Crystal; Symmetry; Theory; Remark; Energy of mixing from LaCO and LaCS in the C2/m structure [meV/atom]
La4C4SO3; Cm; PBEsol; doubtful: the cell and its end members may not have kept one structure; 96.13